1. rhombohedral La-Mg-Al compound LaMg16Al12 (R3m): r2SCAN states at the Fermi level per eV per atom of its element (La 5d) 0.76, states at the Fermi level per eV per atom of its element (La 4f) 0.097, states at the Fermi level per eV per atom of its element (Al 3p) 0.27
2. ScMg5Ag6 (Immm): r2SCAN states at the Fermi level per eV per atom of its element (Sc 3d) 1.44, states at the Fermi level per eV per atom of its element (Ag 4d) 0.037
3. monoclinic Zr-In compound Zr7In3 (C2/m): r2SCAN states at the Fermi level per eV per atom of its element (Zr 4d) 1.21, states at the Fermi level per eV per atom of its element (In 5s) 0.024, states at the Fermi level per eV per atom of its element (In 5p) 0.31
4. Y7Rh2Se2 (Imm2): r2SCAN states at the Fermi level per eV per atom of its element (Y 4d) 0.69, states at the Fermi level per eV per atom of its element (Rh 4d) 0.21, states at the Fermi level per eV per atom of its element (Se 4p) 0.031
5. rhombohedral Co-Ir-Pt compound CoIrPt2 (R3m): r2SCAN states at the Fermi level per eV per atom of its element (Co 3d) 1.39, states at the Fermi level per eV per atom of its element (Ir 5d) 1.18, states at the Fermi level per eV per atom of its element (Pt 5d) 0.96
6. Ni5PdS8 (F-43m): r2SCAN states at the Fermi level per eV per atom of its element (Ni 3d) 0.45, states at the Fermi level per eV per atom of its element (Pd 4d) 0.39, states at the Fermi level per eV per atom of its element (S 3p) 0.35
7. tetragonal Sc-Mg-Ti compound Sc2Mg2Ti (I4/mmm): r2SCAN states at the Fermi level per eV per atom of its element (Sc 3d) 0.66, states at the Fermi level per eV per atom of its element (Ti 3d) 0.35
8. rhombohedral Rh-Pt-Al compound RhPt2Al4 (R-3m): r2SCAN states at the Fermi level per eV per atom of its element (Rh 4d) 0.14, states at the Fermi level per eV per atom of its element (Pt 5d) 0.061, states at the Fermi level per eV per atom of its element (Al 3p) 0.11
9. TiCrAs (Pnma): r2SCAN states at the Fermi level per eV per atom of its element (Ti 3d) 0.37, states at the Fermi level per eV per atom of its element (Cr 3d) 0.26, states at the Fermi level per eV per atom of its element (As 4s) 0.005, states at the Fermi level per eV per atom of its element (As 4p) 0.032
10. tetragonal Co-Ir compound Co4Ir5 (I4/mmm): r2SCAN states at the Fermi level per eV per atom of its element (Co 3d) 1.08, states at the Fermi level per eV per atom of its element (Ir 5d) 0.88
11. Ti4CuAu3 (P4mm): r2SCAN states at the Fermi level per eV per atom of its element (Ti 3d) 0.66, states at the Fermi level per eV per atom of its element (Cu 3d) 0.061, states at the Fermi level per eV per atom of its element (Au 5d) 0.049
12. monoclinic Nb-Pt compound Nb4Pt (C2/m): r2SCAN states at the Fermi level per eV per atom of its element (Nb 4d) 0.73, states at the Fermi level per eV per atom of its element (Pt 5d) 0.40
13. monoclinic HfZrTiNiPd3As4 (Pm): r2SCAN states at the Fermi level per eV per atom of its element (As 4p) 0.057
14. Ta2Nb10InSn3 (Pmmm): r2SCAN states at the Fermi level per eV per atom of its element (Ta 5d) 1.30, states at the Fermi level per eV per atom of its element (Nb 4d) 1.49, states at the Fermi level per eV per atom of its element (In 5s) 0.032, states at the Fermi level per eV per atom of its element (In 5p) 0.48, states at the Fermi level per eV per atom of its element (Sn 5s) 0.037, states at the Fermi level per eV per atom of its element (Sn 5p) 0.33
15. rhombohedral Sc-Fe-Al compound Sc2FeAl3 (R-3m): r2SCAN states at the Fermi level per eV per atom of its element (Sc 3d) 1.12, states at the Fermi level per eV per atom of its element (Fe 3d) 1.02, states at the Fermi level per eV per atom of its element (Al 3p) 0.25
16. SrEuAg2S2F2 (P4mm): r2SCAN states at the Fermi level per eV per atom of its element (Ag 4d) 0.001, states at the Fermi level per eV per atom of its element (Sr 4d) 0.002, states at the Fermi level per eV per atom of its element (Eu 5d) 0.014, states at the Fermi level per eV per atom of its element (Eu 4f) 2.13, states at the Fermi level per eV per atom of its element (S 3p) 0.017, states at the Fermi level per eV per atom of its element (F 2p) 0.005
17. Fe3Ge (I4/mmm): r2SCAN states at the Fermi level per eV per atom of its element (Fe 3d) 0.59, states at the Fermi level per eV per atom of its element (Ge 4s) 0.049, states at the Fermi level per eV per atom of its element (Ge 4p) 0.25
18. Y2Ni3ZnGa4 (P-4m2): r2SCAN states at the Fermi level per eV per atom of its element (Y 4d) 0.78, states at the Fermi level per eV per atom of its element (Ni 3d) 0.60, states at the Fermi level per eV per atom of its element (Zn 3d) 0.018, states at the Fermi level per eV per atom of its element (Ga 4s) 0.030, states at the Fermi level per eV per atom of its element (Ga 4p) 0.48
19. trigonal CoGeRuO6 (P-31c): r2SCAN+U states at the Fermi level per eV per atom of its element (Co 3d) 0.48, states at the Fermi level per eV per atom of its element (Ge 4s) 0.008, states at the Fermi level per eV per atom of its element (Ge 4p) 0.017, states at the Fermi level per eV per atom of its element (Ru 4d) 0.81, states at the Fermi level per eV per atom of its element (O 2p) 0.30
20. rhombohedral Sc-Ru-Ir compound Sc4RuIr2 (R-3m): r2SCAN states at the Fermi level per eV per atom of its element (Sc 3d) 0.56, states at the Fermi level per eV per atom of its element (Ru 4d) 0.23, states at the Fermi level per eV per atom of its element (Ir 5d) 0.085
21. LuAgSi (P-62m): r2SCAN states at the Fermi level per eV per atom of its element (Lu 5d) 0.24, states at the Fermi level per eV per atom of its element (Lu 4f) 0.001, states at the Fermi level per eV per atom of its element (Ag 4d) 0.024, states at the Fermi level per eV per atom of its element (Si 3p) 0.10
22. tetragonal Zn-Ga compound Zn5Ga3 (I-4m2): r2SCAN states at the Fermi level per eV per atom of its element (Zn 3d) 0.010, states at the Fermi level per eV per atom of its element (Ga 4s) 0.098, states at the Fermi level per eV per atom of its element (Ga 4p) 0.32
23. tetragonal V-Co-Ir compound V4CoIr3 (I4/mmm): r2SCAN states at the Fermi level per eV per atom of its element (V 3d) 1.01, states at the Fermi level per eV per atom of its element (Co 3d) 0.65, states at the Fermi level per eV per atom of its element (Ir 5d) 0.37
24. BaNiIn6 (P4/mmm): r2SCAN states at the Fermi level per eV per atom of its element (Ba 5d) 0.36, states at the Fermi level per eV per atom of its element (Ni 3d) 0.32, states at the Fermi level per eV per atom of its element (In 5s) 0.044, states at the Fermi level per eV per atom of its element (In 5p) 0.26